DFT results

rev-vdW-DF2 run on cyclo-CH(O)CHCH2CH2CHCH adsorbed on Ir(100) finished: shortest adsorbate-to-substrate O–Ir bond distance = 2.08 Å, shortest adsorbate-to-substrate C–Ir bond distance = 2.13 Å, O-C bond length of the adsorbed species = 1.45 Å, longest carbon-carbon bond length in the adsorbate = 1.54 Å